Q: What does PBE0 give for Ca on Al's site next to Y on Al's site in α-Al2O3 (space group R-3c)?
A: The ε(2+/1+) − Ev is 0.70 eV, the ε(1+/0) − Ev is 0.91 eV and the acceptor ionization energy (0/1-) is 1.56 eV.

Task: estimate the HSE06 result for C replacing O in tristrontium tungstate (space group R-3) (Wyckoff position 18f (0.03, 0.18, 0.41)) (remark: further charges may be stable).
Answer: ε(1+/2-) − Ev 3.31 eV and Ec − ε(1+/2-) 1.43 eV

Task: estimate the HSE06 result for F replacing Se in CuYOSe (space group P4/nmm).
Answer: ε(1+/1-) − Ev 1.17 eV and Ec − ε(1+/1-) 1.26 eV

Q: What does HSE06 give for Pb replacing Bi in sillenite TiBi12O20?
A: The ε(1+/1-) − Ev is 1.01 eV and the Ec − ε(1+/1-) is 2.52 eV.